[r²SCAN] Ag₃AuIn₈ (space group No. 98): E_form = -0.08 eV per atom
[LDA] CoAgCu₂ (space group No. 10): E_form = 0.31 eV per atom
[BEEF-vdW] Ag₂ZnGeTe₄ (space group No. 121): E_form = -0.15 eV per atom
[MS0] Mg₄Rh₂PtAu (space group No. 166) (remark: doubtful: it includes the strain energy of another functional's geometry): E_form = -0.69 eV per atom
[PET-OMat-S (machine-learned potential)] ZrNbCN (space group No. 123): E_form = -1.13 eV per atom
[LDA] TiHfCr (space group No. 74) (remark: doubtful: it includes the strain energy of another functional's geometry): E_form = 0.07 eV per atom
[revTPSS] In₄BP₃As₂ (space group No. 44) (remark: doubtful: it includes the strain energy of another functional's geometry): E_form = -0.02 eV per atom
[WC] FeAg3F7 (space group Cmmm) (remark: doubtful: it includes the strain energy of another functional's geometry): E_form = -1.37 eV per atom
[MACE-MPA-0 (machine-learned potential)] TlSe-type InGaTe₂: E_form = -0.33 eV per atom
[MACE-MPA-0 (machine-learned potential)] Ta₂MoSiC₄ (space group No. 156): E_form = 0.08 eV per atom
[LDA] CsTiI3 (space group P63/mmc) (remark: doubtful: it includes the strain energy of another functional's geometry): E_form = -1.54 eV per atom
[WC] Co₄CuAg (space group No. 123) (remark: doubtful: it includes the strain energy of another functional's geometry): E_form = 0.21 eV per atom
[LDA] Cd₂ZnSe₂Te (space group No. 156): E_form = -0.49 eV per atom
[LDA] Hf₄InC₃ (space group No. 194) (remark: doubtful: it includes the strain energy of another functional's geometry): E_form = -0.92 eV per atom
[PBEsol] La5LuAs6 (space group C2/m): E_form = -1.50 eV per atom
[WC] Mg₃Pt₂Ga₄ (space group No. 12) (remark: doubtful: it includes the strain energy of another functional's geometry): E_form = -0.56 eV per atom
[MACE-MPA-0 (machine-learned potential)] NbMo₁₁ (space group No. 71): E_form = -0.03 eV per atom
[MACE-MPA-0 (machine-learned potential)] HfAuZn₄ (space group No. 191): E_form = -0.23 eV per atom
[rSCAN] CuCd2ScTe4 (space group Aem2) (remark: doubtful: it includes the strain energy of another functional's geometry): E_form = -0.64 eV per atom
[PET-OMat-S (machine-learned potential)] Cr₄Al (space group No. 87): E_form = -0.06 eV per atom
[r²SCAN] Pb2Cd2S3Se (space group P4/mmm): E_form = -0.59 eV per atom
[vdW-DF] Sb₃Se₄ (space group No. 166): E_form = -0.20 eV per atom
[r²SCAN] MgScHf (space group I4mm): E_form = -0.01 eV per atom
[PBEsol] YZn₂Ga₂ (space group No. 139): E_form = -0.45 eV per atom